Relaxed structures from a DFT study of Mg on Al's site at the As core of the 30° Shockley partial in AlAs (F-43m)

They can include metastable forms and reference structures, such as a clean host or a free molecule. Learned potentials proposed many of the starting structures, and made any amorphous part.

The defect in the dipole's cell (Al287As288Mg, charge -2, net moment 1 μB), relaxed in r2SCAN:
576
Lattice="21.4726 -19.6914 0.9582 20.3661 19.6914 -0.876 0 0 16.0645" pbc="T T T"
As 12.51 9.419 -0.386
Al 14.847 10.227 -0.26
Al 28.772 10.238 -0.304
As 17.21 6.131 -0.218
As 24.186 6.132 -0.178
Al 19.532 6.944 -0.179
Al 26.498 6.948 -0.229
As 19.512 9.405 -0.188
As 26.466 9.402 -0.229
Al 21.832 10.221 -0.179
As 14.875 12.693 -0.23
Al 17.208 13.508 -0.151
Al 24.151 13.5 -0.165
Al 24.254 3.675 -0.124
As 21.835 12.68 -0.139
As 17.27 15.968 -0.058
As 24.17 15.957 -0.081
Al 15.201 0.377 0.032
Al 19.603 16.804 -0.031
As 12.998 -0.53 0.132
Al 26.906 -2.86 0.217
Al 13.037 -2.937 0.303
As 31.691 -3.594 0.367
Al 10.75 -6.304 0.479
Al 31.671 -6.08 0.468
As 10.787 -3.903 0.499
As 8.404 -7.017 0.608
Al 6.109 -2.899 0.737
Al 34.046 -2.819 0.827
As 6.108 -0.432 0.932
Al 3.885 0.444 0.996
As 41.256 -0.424 1.078
Al 38.965 0.41 1.137
As 34.21 -0.376 1.229
As 4.227 2.89 1.217
Al 6.602 3.674 1.28
As 6.651 6.144 1.375
Al 34.544 3.749 1.481
As 34.586 6.196 1.519
Al 8.998 6.941 1.541
As 11.428 2.792 1.618
As 32.235 3.021 1.637
Al 11.345 10.266 1.599
Al 13.747 3.655 1.749
As 13.699 6.126 1.689
Al 29.955 7.008 1.662
As 29.94 9.45 1.685
As 9.575 -0.635 1.843
Al 27.722 3.683 1.827
As 20.707 6.132 1.836
As 27.662 6.143 1.772
Al 16.028 6.943 1.776
Al 23.022 6.948 1.83
As 16.019 9.408 1.759
As 22.993 9.404 1.825
Al 18.346 10.223 1.818
Al 25.309 10.22 1.788
As 25.302 12.673 1.826
As 30.08 -0.427 1.917
As 18.455 2.859 1.871
As 25.419 2.86 1.889
Al 20.769 3.674 1.891
As 18.363 12.685 1.858
Al 20.687 13.507 1.88
As 23.259 -0.421 2.031
Al 11.799 0.359 2.013
Al 18.626 0.405 2.039
Al 25.561 0.403 1.999
As 20.734 15.967 1.969
Al 23.055 16.804 1.952
As 16.344 -0.422 2.075
As 18.753 -16.818 2.213
Al 21.069 -15.987 2.176
As 21.142 -13.526 2.249
Al 21.139 -6.149 2.246
As 21.082 -3.693 2.174
Al 16.445 -2.877 2.203
Al 23.396 -2.875 2.176
Al 16.529 -12.692 2.311
Al 23.467 -12.707 2.257
As 16.534 -10.239 2.335
As 23.491 -10.245 2.281
Al 18.846 -9.422 2.286
Al 25.82 -9.431 2.323
As 18.825 -6.967 2.266
As 25.812 -6.969 2.292
As 14.166 -3.747 2.315
As 28.097 -3.686 2.266
Al 30.42 -2.829 2.303
Al 32.212 0.67 2.304
Al 14.196 -6.189 2.356
Al 28.139 -6.145 2.361
Al 9.578 -3.033 2.435
As 30.491 -10.268 2.461
Al 11.901 -9.464 2.468
As 11.894 -7.029 2.497
As 32.839 -6.943 2.508
Al 7.247 -6.203 2.63
Al 35.183 -6.159 2.726
As 7.255 -3.76 2.696
As 35.238 -3.698 2.817
Al 7.488 0.389 2.811
Al 37.592 -2.887 2.916
As 2.798 -0.423 2.998
Al 0.523 0.42 3.047
As 37.811 -0.432 3.125
Al 35.512 0.372 3.222
As 7.815 2.817 3.277
As 35.661 2.854 3.45
Al 33.433 6.998 3.549
Al 10.199 3.579 3.572
As 10.178 6.073 3.569
As 12.511 9.415 3.63
Al 31.143 3.826 3.678
As 31.103 6.258 3.668
Al 12.508 6.932 3.676
Al 28.782 10.251 3.709
As 14.946 2.851 3.803
As 28.887 2.861 3.824
As 17.211 6.131 3.8
As 24.191 6.137 3.837
Al 19.534 6.946 3.838
Al 26.502 6.961 3.784
As 19.516 9.407 3.827
As 26.473 9.416 3.786
Al 14.845 10.23 3.756
Al 21.837 10.227 3.837
As 14.868 12.698 3.788
As 21.946 2.858 3.91
Al 17.27 3.669 3.862
Al 24.252 3.679 3.889
As 21.848 12.687 3.876
Al 17.202 13.508 3.869
Al 24.168 13.513 3.85
As 24.216 15.973 3.927
As 19.805 -0.42 4.048
As 26.691 -0.419 4.04
Al 15.115 0.396 4.037
Al 22.096 0.403 4.029
Al 28.993 0.384 3.961
As 17.258 15.969 3.967
Al 19.59 16.802 3.991
As 12.809 -0.442 4.124
As 22.213 -16.809 4.178
Al 17.597 -15.997 4.236
Al 24.549 -15.983 4.189
As 17.614 -3.7 4.211
As 24.577 -3.696 4.207
Al 19.915 -2.875 4.175
Al 26.896 -2.866 4.241
As 17.669 -13.533 4.304
As 24.624 -13.52 4.268
Al 19.984 -12.708 4.266
Al 26.963 -12.713 4.331
As 20.003 -10.247 4.291
As 26.995 -10.243 4.344
Al 22.323 -9.428 4.286
As 22.308 -6.968 4.263
Al 17.665 -6.153 4.278
Al 24.631 -6.153 4.286
Al 12.972 -2.894 4.288
Al 15.379 -9.435 4.359
Al 29.33 -9.421 4.445
As 15.363 -6.989 4.353
As 29.343 -6.943 4.393
As 31.705 -3.587 4.379
As 13.071 -10.255 4.454
Al 10.713 -6.172 4.491
Al 31.674 -6.077 4.482
As 10.677 -3.713 4.504
As 8.403 -6.994 4.623
Al 6.175 -2.889 4.748
Al 34.083 -2.851 4.831
As 6.366 -0.424 4.862
Al 32.28 0.668 4.892
Al 4.059 0.414 4.96
As 41.203 -0.425 5.116
Al 38.911 0.411 5.178
As 4.259 2.874 5.22
As 34.417 -0.444 5.266
Al 6.623 3.662 5.286
As 6.662 6.135 5.377
Al 34.566 3.754 5.482
As 34.594 6.2 5.537
Al 9.008 6.926 5.548
Al 11.345 10.264 5.614
As 11.411 2.805 5.661
As 32.278 2.999 5.657
As 13.698 6.125 5.711
Al 29.95 7.023 5.692
As 29.939 9.464 5.706
Al 13.742 3.653 5.783
Al 27.713 3.69 5.816
As 27.66 6.15 5.785
Al 16.029 6.943 5.794
Al 23.025 6.949 5.845
As 16.021 9.409 5.774
As 22.996 9.406 5.841
Al 18.349 10.224 5.833
Al 25.311 10.224 5.806
As 25.304 12.677 5.846
As 18.462 2.86 5.89
As 25.412 2.862 5.902
Al 20.775 3.675 5.909
As 20.709 6.133 5.852
As 18.37 12.686 5.87
Al 20.695 13.51 5.892
As 16.328 -0.421 6.042
As 30.275 -0.361 5.96
Al 18.619 0.404 6.028
Al 25.533 0.405 6.029
As 20.751 15.97 5.975
Al 23.076 16.811 5.955
As 23.242 -0.424 6.057
Al 11.65 0.378 6.126
As 18.74 -16.818 6.231
Al 21.06 -15.987 6.195
As 21.082 -3.695 6.197
Al 16.433 -2.876 6.203
Al 23.394 -2.877 6.197
As 21.138 -13.525 6.267
Al 16.535 -12.692 6.329
Al 23.463 -12.701 6.275
As 23.492 -10.239 6.297
Al 18.849 -9.422 6.306
Al 25.822 -9.424 6.34
As 18.827 -6.968 6.288
As 25.82 -6.959 6.307
Al 21.14 -6.151 6.266
As 14.139 -3.713 6.291
As 28.122 -3.662 6.278
Al 30.45 -2.792 6.316
As 16.538 -10.242 6.358
Al 14.186 -6.164 6.354
Al 28.149 -6.127 6.374
As 30.496 -10.279 6.47
Al 11.897 -9.445 6.464
As 11.885 -7.004 6.469
As 32.836 -6.945 6.524
Al 9.561 -2.964 6.594
Al 7.248 -6.193 6.656
As 7.251 -3.753 6.74
Al 35.179 -6.159 6.752
As 35.226 -3.697 6.859
Al 37.578 -2.881 6.944
As 9.595 -0.583 6.939
As 2.865 -0.414 6.95
Al 0.573 0.417 7.022
Al 7.431 0.412 6.965
As 37.76 -0.422 7.184
Al 35.463 0.433 7.309
As 7.788 2.85 7.311
As 35.662 2.891 7.478
Al 10.181 3.587 7.615
As 10.174 6.082 7.589
Al 33.427 7.007 7.562
As 12.512 9.419 7.645
Al 31.12 3.764 7.669
As 31.112 6.213 7.673
Al 12.505 6.938 7.696
Al 28.774 10.255 7.728
As 14.961 2.855 7.823
As 28.853 2.887 7.83
As 17.216 6.139 7.817
Al 26.5 6.954 7.803
As 19.517 9.411 7.844
As 26.47 9.41 7.804
Al 14.849 10.228 7.772
As 14.878 12.693 7.802
Al 29.027 0.437 7.913
As 21.948 2.858 7.93
Al 17.275 3.679 7.88
Al 24.256 3.679 7.908
As 24.189 6.136 7.855
Al 19.538 6.951 7.854
Al 21.838 10.229 7.853
As 21.845 12.688 7.893
Al 17.211 13.509 7.881
Al 24.163 13.514 7.867
As 24.198 15.971 7.948
As 26.728 -0.409 8.029
Al 22.076 0.401 8.048
As 17.277 15.969 7.973
Al 19.612 16.804 8
As 12.937 -0.439 8.087
As 19.777 -0.418 8.059
Al 15.195 0.399 8.05
As 22.225 -16.811 8.184
Al 24.562 -15.988 8.192
As 17.595 -3.694 8.222
As 24.586 -3.69 8.222
Al 19.901 -2.873 8.188
Al 17.606 -15.99 8.261
As 17.673 -13.529 8.325
As 24.63 -13.524 8.275
Al 19.987 -12.705 8.285
Al 26.969 -12.721 8.338
As 20.008 -10.245 8.309
Al 22.327 -9.425 8.304
As 22.314 -6.966 8.28
Al 17.653 -6.148 8.292
Al 24.636 -6.149 8.301
Al 12.988 -2.894 8.307
Al 26.907 -2.859 8.251
As 26.996 -10.248 8.355
Al 15.368 -9.426 8.371
As 15.345 -6.976 8.359
As 29.34 -6.943 8.405
As 31.691 -3.594 8.399
As 13.052 -10.233 8.469
Al 29.329 -9.421 8.451
Al 10.745 -6.246 8.516
Al 31.67 -6.08 8.499
As 10.742 -3.836 8.532
As 8.409 -6.999 8.641
Al 6.142 -2.868 8.773
Al 34.046 -2.819 8.859
As 6.22 -0.404 8.94
Al 3.965 0.43 9.004
As 41.271 -0.424 9.111
Al 38.976 0.408 9.17
As 4.239 2.886 9.242
As 34.208 -0.376 9.262
Al 6.607 3.677 9.313
As 6.655 6.149 9.399
Al 34.544 3.75 9.513
As 34.587 6.197 9.549
Al 8.998 6.955 9.555
Al 11.347 10.271 9.629
As 11.426 2.811 9.675
As 32.236 3.022 9.669
As 13.703 6.135 9.726
Al 29.956 7.016 9.694
As 29.941 9.459 9.716
Al 13.745 3.664 9.798
As 27.664 6.147 9.804
Al 16.032 6.949 9.812
As 16.023 9.414 9.792
Al 25.311 10.226 9.821
As 30.08 -0.428 9.949
As 18.459 2.862 9.91
As 25.42 2.861 9.922
Al 20.771 3.677 9.926
Al 27.722 3.687 9.859
As 20.709 6.135 9.869
Al 23.024 6.951 9.863
As 22.996 9.408 9.857
Al 18.35 10.228 9.85
As 18.368 12.69 9.89
As 25.305 12.679 9.859
Al 20.693 13.512 9.91
As 9.553 -0.585 10.044
Al 25.561 0.405 10.032
As 20.747 15.972 10
Al 23.072 16.809 9.98
As 16.334 -0.416 10.087
As 23.258 -0.42 10.063
Al 11.752 0.368 10.069
Al 18.618 0.406 10.058
As 18.758 -16.82 10.246
Al 21.075 -15.989 10.208
As 21.082 -3.692 10.206
Al 16.428 -2.871 10.227
Al 23.396 -2.875 10.209
As 21.145 -13.528 10.282
Al 16.529 -12.691 10.344
Al 23.471 -12.709 10.289
As 23.494 -10.246 10.313
Al 18.846 -9.421 10.318
As 18.825 -6.965 10.297
As 25.813 -6.97 10.324
Al 21.139 -6.148 10.278
As 14.138 -3.717 10.318
As 28.098 -3.686 10.298
Al 30.42 -2.829 10.335
Al 32.211 0.67 10.336
As 16.535 -10.238 10.367
Al 25.822 -9.432 10.354
Al 14.183 -6.162 10.374
Al 28.14 -6.145 10.392
As 30.492 -10.258 10.481
Al 11.894 -9.433 10.503
As 11.879 -6.989 10.539
As 32.84 -6.939 10.538
Al 9.567 -2.944 10.516
Al 7.249 -6.188 10.665
As 7.261 -3.749 10.738
Al 35.185 -6.157 10.757
As 35.24 -3.696 10.848
Al 37.595 -2.887 10.947
Al 7.538 0.41 10.915
As 2.85 -0.417 11.017
Al 0.56 0.417 11.071
As 37.814 -0.432 11.154
Al 35.514 0.372 11.252
As 7.806 2.853 11.318
As 35.663 2.854 11.48
Al 10.184 3.641 11.608
As 10.168 6.124 11.583
Al 33.433 7.001 11.576
Al 31.142 3.827 11.709
As 31.103 6.259 11.698
Al 12.507 6.947 11.709
As 12.514 9.427 11.661
Al 28.784 10.256 11.741
As 14.943 2.852 11.841
As 17.213 6.135 11.834
Al 26.503 6.963 11.816
As 26.475 9.418 11.818
Al 14.848 10.237 11.789
As 14.871 12.704 11.82
As 21.947 2.858 11.944
As 28.887 2.861 11.856
Al 17.261 3.672 11.898
Al 24.252 3.679 11.922
As 24.192 6.137 11.869
Al 19.535 6.948 11.87
As 19.517 9.409 11.86
Al 21.837 10.228 11.869
As 21.848 12.688 11.908
Al 17.205 13.512 11.9
Al 24.167 13.513 11.883
Al 28.992 0.384 11.993
As 17.261 15.972 11.998
As 24.213 15.975 11.966
Al 19.594 16.804 12.019
As 12.841 -0.432 12.112
As 19.794 -0.418 12.073
As 26.69 -0.42 12.073
Al 15.107 0.388 12.06
Al 22.089 0.402 12.058
As 22.222 -16.811 12.209
Al 24.557 -15.987 12.216
As 17.606 -3.696 12.235
As 24.577 -3.697 12.239
Al 19.907 -2.873 12.202
Al 17.6 -15.997 12.267
As 17.671 -13.533 12.335
As 24.63 -13.523 12.299
Al 19.986 -12.708 12.297
As 20.004 -10.246 12.323
Al 22.324 -9.428 12.317
As 22.309 -6.968 12.294
Al 24.632 -6.154 12.318
Al 17.66 -6.148 12.305
Al 12.97 -2.851 12.311
Al 26.897 -2.867 12.273
Al 26.969 -12.712 12.36
As 26.997 -10.242 12.375
Al 15.377 -9.425 12.385
As 15.356 -6.977 12.37
As 29.345 -6.942 12.424
As 31.706 -3.586 12.411
As 13.07 -10.251 12.477
Al 29.333 -9.42 12.473
Al 10.704 -6.128 12.549
Al 31.676 -6.076 12.514
As 10.662 -3.659 12.591
As 8.405 -6.989 12.656
Al 6.174 -2.893 12.784
Al 34.084 -2.85 12.862
As 6.374 -0.428 12.935
Al 32.28 0.669 12.924
Al 4.067 0.415 13.015
As 41.213 -0.423 13.134
Al 38.919 0.411 13.203
As 34.417 -0.442 13.295
As 4.255 2.877 13.257
Al 6.614 3.676 13.32
As 6.661 6.146 13.414
Al 34.567 3.753 13.511
As 11.36 2.881 13.645
As 34.595 6.2 13.563
Al 9.007 6.94 13.58
Al 11.346 10.269 13.647
As 32.278 2.999 13.688
As 13.7 6.134 13.741
Al 29.95 7.02 13.724
As 29.939 9.46 13.737
Al 13.693 3.658 13.798
Al 27.713 3.689 13.848
As 27.659 6.148 13.817
Al 16.026 6.948 13.826
As 16.021 9.413 13.806
Al 25.306 10.214 13.837
As 18.458 2.858 13.922
As 25.412 2.86 13.934
Al 20.77 3.672 13.942
As 20.707 6.13 13.884
Al 23.022 6.945 13.877
As 22.991 9.4 13.873
Al 18.349 10.226 13.865
As 18.368 12.686 13.903
As 25.292 12.664 13.879
Al 20.691 13.51 13.924
As 30.274 -0.362 13.992
As 20.743 15.969 14.009
Al 23.064 16.81 13.988
As 16.329 -0.422 14.074
As 23.236 -0.425 14.088
Al 18.614 0.401 14.061
Al 25.529 0.403 14.06
Al 21.064 -15.987 14.224
As 21.078 -3.694 14.225
Al 16.431 -2.874 14.233
Al 23.391 -2.878 14.227
Mg 11.612 0.381 14.225
As 18.743 -16.818 14.262
As 21.141 -13.526 14.298
Al 23.466 -12.702 14.305
As 23.494 -10.24 14.329
Al 18.848 -9.42 14.335
As 18.824 -6.965 14.316
As 25.821 -6.96 14.34
Al 21.137 -6.149 14.296
As 14.141 -3.716 14.31
As 28.122 -3.665 14.311
Al 30.45 -2.792 14.348
Al 16.535 -12.689 14.357
As 16.536 -10.237 14.385
Al 25.824 -9.425 14.372
Al 14.19 -6.162 14.38
Al 28.151 -6.13 14.408
As 30.495 -10.268 14.505
Al 11.899 -9.455 14.49
As 11.892 -7.018 14.493
As 32.837 -6.94 14.557
Al 7.237 -6.218 14.687
Al 9.526 -2.985 14.72
Al 35.18 -6.157 14.784
As 7.225 -3.784 14.779
As 35.226 -3.695 14.89
Al 37.578 -2.879 14.974
As 2.843 -0.415 14.986
Al 0.556 0.419 15.053
Al 7.334 0.403 15.073
As 37.762 -0.42 15.209
Al 35.464 0.434 15.338
As 7.767 2.844 15.346
As 9.478 -0.619 15.408
As 35.661 2.892 15.509
Al 10.168 3.606 15.606
As 10.162 6.097 15.632
Al 33.43 6.998 15.59
Al 31.12 3.761 15.7
As 31.112 6.21 15.704
Al 12.5 6.937 15.722
As 14.941 2.836 15.837
Al 29.026 0.436 15.944
As 28.852 2.885 15.862
Al 17.256 3.668 15.905
As 21.946 2.855 15.961
As 19.774 -0.418 16.095
As 26.727 -0.411 16.06
Al 22.073 0.398 16.082
As 22.22 -16.811 16.219
Al 24.556 -15.985 16.225
Al 19.901 -2.873 16.221
Al 17.605 -15.989 16.29
As 24.629 -13.522 16.309
Al 19.987 -12.704 16.315
As 20.006 -10.244 16.339
Al 22.326 -9.425 16.334
As 22.313 -6.966 16.31
Al 17.654 -6.149 16.324
Al 24.635 -6.149 16.333
As 17.597 -3.695 16.253
As 24.584 -3.691 16.252
As 17.672 -13.527 16.354
Al 26.969 -12.719 16.374
As 26.996 -10.247 16.391
Al 15.369 -9.428 16.401
As 15.347 -6.977 16.389
As 29.341 -6.946 16.441
As 13.056 -10.245 16.494
Al 29.33 -9.424 16.49
